{"compound": "MgCd2ZnO4", "space_group": "Imma", "method": "r²SCAN", "net magnetic moment μ [Bohr magnetons per atom]": 0.00}
{"compound": "In3CrO6", "space_group": "R-3", "method": "r²SCAN", "remark": "the magnetic order is undecided", "net magnetic moment μ [Bohr magnetons per atom]": 0.00}
{"compound": "YMgTl", "space_group": "P63/mmc", "method": "r²SCAN", "net magnetic moment μ [Bohr magnetons per atom]": 0.00}
{"compound": "HgPb2Sb2", "space_group": "R-3m", "method": "r2SCAN+rVV10", "net magnetic moment μ [Bohr magnetons per atom]": 0.00}
{"compound": "BaPdGa6", "space_group": "P4/mmm", "method": "r²SCAN", "net magnetic moment μ [Bohr magnetons per atom]": 0.00}
{"compound": "Pd5Se2", "space_group": "C2/c", "method": "r²SCAN", "net magnetic moment μ [Bohr magnetons per atom]": 0.00}
{"compound": "Cs2Li2As", "space_group": "R-3m", "method": "rev-vdW-DF2", "net magnetic moment μ [Bohr magnetons per atom]": 0.00}
{"compound": "Y3Co2Ge3", "space_group": "Cmcm", "method": "r²SCAN", "net magnetic moment μ [Bohr magnetons per atom]": 0.00}
{"compound": "LaAc4Pt4", "space_group": "C2/m", "method": "r²SCAN", "net magnetic moment μ [Bohr magnetons per atom]": 0.00}
{"compound": "NaAl5Ti2O12", "space_group": "Pbam", "method": "r²SCAN", "net magnetic moment μ [Bohr magnetons per atom]": 0.00}
{"compound": "Dy4P3", "space_group": "R-3m", "method": "r²SCAN", "remark": "4f moments left out", "net magnetic moment μ [Bohr magnetons per atom]": 0.00}
{"compound": "Ti6VIr5", "space_group": "Cmmm", "method": "r²SCAN", "net magnetic moment μ [Bohr magnetons per atom]": 0.00}
{"compound": "B2 LiMg", "space_group": "Pm-3m", "method": "r2SCAN+rVV10", "net magnetic moment μ [Bohr magnetons per atom]": 0.00}
{"compound": "Mo2Si", "space_group": "Fddd", "method": "r²SCAN", "net magnetic moment μ [Bohr magnetons per atom]": 0.00}
{"compound": "Ag3Se4Cl", "space_group": "R3m", "method": "HSEsol", "net magnetic moment μ [Bohr magnetons per atom]": 0.00}
{"compound": "Ti3VMo", "space_group": "R3m", "method": "r²SCAN", "net magnetic moment μ [Bohr magnetons per atom]": 0.00}
{"compound": "SrMgF4", "space_group": "Cmc21", "method": "r²SCAN", "net magnetic moment μ [Bohr magnetons per atom]": 0.00}
{"compound": "Sr4Bi2O", "space_group": "I4mm", "method": "r2SCAN+rVV10", "net magnetic moment μ [Bohr magnetons per atom]": 0.00}
{"compound": "Cu2HgGeTeSe3", "space_group": "Cm", "method": "r2SCANh", "net magnetic moment μ [Bohr magnetons per atom]": 0.00}
{"compound": "Ba3Ru2O9", "space_group": "R-3m", "method": "r²SCAN", "net magnetic moment μ [Bohr magnetons per atom]": 0.00}
{"compound": "cubic perovskite BaNbO3", "space_group": "Pm-3m", "method": "r²SCAN", "net magnetic moment μ [Bohr magnetons per atom]": 0.00}
{"compound": "Cu2MgSnSe4", "space_group": "I-42m", "method": "r2SCANh", "net magnetic moment μ [Bohr magnetons per atom]": 0.00}
{"compound": "MoCr4", "space_group": "I4/m", "method": "r²SCAN", "net magnetic moment μ [Bohr magnetons per atom]": 0.00}
{"compound": "Pt2SnBi3", "space_group": "Pm", "method": "r2SCAN+rVV10", "net magnetic moment μ [Bohr magnetons per atom]": 0.00}